First-principles data

With MVS, we obtain for Cu_Pb (3-fold site) in red lead (Pb3O4) (site fraction 1/12) a net spin magnetization integrated over the cell of 1 μ_B and a largest on-site spin moment of 0.591 μ_B.
Calculations on Cs2TiClBr5 (I4mm) with HSE (remark: doubtful) yield a hole effective mass mh* harmonically averaged over directions of 1.469 m_e.
With HISS, we obtain for the (100) surface of BaNiAuP (P4/nmm) (7.7 Å film) an electronic density of states near the Fermi level (within about 0.2 eV) of 0.449 states/eV per atom.
Calculations on the (100) facet of Hf4Fe (I4/m, no. 87) (film thickness 3.8 Å) with DFT-LDA (remark: doubtful: it includes the strain energy of another functional's geometry) yield a γ_surf of 2.59 J m-2.
Calculations on a film with its surfaces parallel to the (110) planes of TiRuRhZn (with a thickness of about 9 Å) with optPBE-vdW yield an E_vac − EF of 4.78 eV.
Calculations on the (110) facet of ZrAuGa (F-43m, no. 216) (film thickness 8.8 Å) with GGA-PBEsol yield a γ_surf of 1.92 J m-2.
Calculations on Ti4ZnN3 (P6_3/mmc, no. 194) with HISS yield an electronic density of states near the Fermi level (within about 0.4 eV) of 0.330 states/eV per atom.
Calculations on neutral Ga_As (site 4 of 5) in In7GaP3As5 (P1, no. 1) (supercell size: 32 atoms, reference: pure elements) with SevenNet-0+D3(BJ) (machine-learned potential) yield a formation energy of 1.13 eV.
Calculations on a 2D sheet of NiTe (R3m, no. 160) (thickness 1 layer) with HSE06+D3(BJ) yield an E_vac − EF of 5.08 eV.
Calculations on the (100) facet of K2PdTe2 (Immm, no. 71) (film thickness 10.0 Å) with r²SCAN (remark: doubtful) yield an E_vac − EF of 3.47 eV.
With AM05, we obtain for a neutral Ag vacancy in ScAgZn2 (Fm-3m) (32-atom cell) an electronic density of states near the Fermi level (within about 0.4 eV) of 0.442 states/eV per atom.
Calculations on Nb_Cr in ScAgH4Cr2O10 (P-1, no. 2) (site fraction 1/6) with HSE yield a calculated HOMO-LUMO gap of 1.633 eV, a net spin magnetization integrated over the cell of 1 μ_B and a largest on-site spin moment of 0.528 μ_B.
Calculations on Mo3W3Si2 (R32, no. 155) with PET-OMat-S (machine-learned potential) yield a polycrystalline transverse sound velocity of 3.453 km/s and a Debye temperature from elastic constants of 464.0 K.
Calculations on Ge_Co in alpha′-CoFe (site fraction 1/16) with GGA-PBEsol yield a substitution energy E_sub of 0.17 eV.
With r²SCAN, we obtain for Cd4ZnHgS3Te3 (Cm, no. 8) (remark: doubtful: the gap is so narrow that the bands may be inverted) an effective mass of electrons of 0.09 m_e.
With DFT-LDA, we obtain for Al5N3As2 (C2, no. 5) (remark: doubtful: it includes the strain energy of another functional's geometry) a ΔEf of -1.01 eV per atom.
Calculations on Ga_Zn in Mg3Cd2ZnS6 (P3m1, no. 156) (site fraction 1/4) with r2SCAN+D4 (remark: doubtful: the moment doesn't fit the electron count, so bands are partly filled on this k-mesh) yield a net spin magnetization integrated over the cell of 0.762 μ_B and a largest on-site spin moment of 0.181 μ_B.
Calculations on the (110) facet of LiNbIrAl (F-43m, no. 216) (film thickness 8.6 Å) with GGA-PBEsol yield an E_vac − EF of 3.73 eV.
With PET-OMat-S (machine-learned potential), we obtain for Cu2MoCl6 (R-3, no. 148) (remark: doubtful: it includes the strain energy of another functional's geometry) a ΔEf of -0.84 eV per atom.
With GGA-PBEsol, we obtain for the (311) facet of L12 Pu3Ga (film thickness 6.7 Å) (remark: not the ground state) an electronic density of states near the Fermi level (within about 0.2 eV) of 4.160 states/eV per atom, a spin polarization near EF of 78.62 % and a largest on-site spin moment of 5.304 μ_B.
Calculations on Te_P in In4N2PAs (P3m1, no. 156) (site fraction 1/4) with PET-MAD-S 1.6 (machine-learned potential) yield a substitution energy E_sub of 0.54 eV.
With r²SCAN, we obtain for Ni4Au2Cu3 (C2/m, no. 12) a cell volume per atom of 12.4 Å^3/atom.
With BLYP, we obtain for the (100) facet of RuGeSi (P4/nmm, no. 129) (film thickness 10.2 Å) an E_vac − EF of 4.27 eV.
Calculations on Ir2BiAsS2 (P21) with GGA-PBEsol yield a direction-averaged optical dielectric constant of 19.10 and a n_avg (long-wavelength limit, mean over directions) of 4.371.
Calculations on the (110) facet of SrSnO3 (Cmcm, no. 63) (film thickness 9.2 Å) with HSE yield a γ_surf of 1.08 J m-2.
With BLYP, we obtain for the (11-20) surface of MgCN2 (R-3m) (8.2 Å film) a VBM depth below vacuum of 5.10 eV.
Calculations on a film with its surfaces parallel to the (010) planes of RbCo3O6 (around 13 Å in thickness, indices relative to the ordered structure's axes, outermost Co exchanged for Ir) with r²SCAN yield an E_vac − EF of 4.49 eV.
With r²SCAN, we obtain for Ni substituting for Co in D019 WCo3 (P63/mmc) (1 in 18) (remark: doubtful: it includes the strain energy of another functional's geometry) a substitution energy E_sub of -0.10 eV.
Calculations on W_Zr in Zr2NiZn3 (P6_3/mmc, no. 194) (site fraction 1/12) with PET-OMAD-S (machine-learned potential) yield a substitution energy E_sub of 1.38 eV.
With r²SCAN, we obtain for a neutral Mg vacancy (site 2 of 2) in Mg2Zn5S7 (R3m) (42-atom cell) (remark: doubtful: the moment doesn't fit the electron count, so bands are partly filled on this k-mesh) a net spin magnetization integrated over the cell of 1.854 μ_B and a largest on-site spin moment of 0.355 μ_B.
With PBEsol+D3(BJ), we obtain for Ge_Ga (site 6 of 7) in Ga7AlP2As6 (R3m, no. 160) (site fraction 1/21) (remark: doubtful) a net spin magnetization integrated over the cell of 0.000 μ_B and a largest on-site spin moment of 0.000 μ_B.
With HSE, we obtain for a neutral Cu-on-Pd antisite in PdCu2 (I4/mmm) (27-atom cell) an electronic density of states near the Fermi level (within about 0.4 eV) of 0.196 states/eV per atom.